| formula | symmetry | functional | mean distance from the P site to its 6 nearest neighbours [Å] |
|---|---|---|---|
| P3Se2S2 | C2/m, monoclinic | DFT-r2SCAN | 2.662 |
| SnGeP4Te8 | C2/m, monoclinic | r2SCAN+rVV10 | 2.836 |
| In3GaP4O16 | C2, monoclinic | DFT-HSE06 | 1.717 |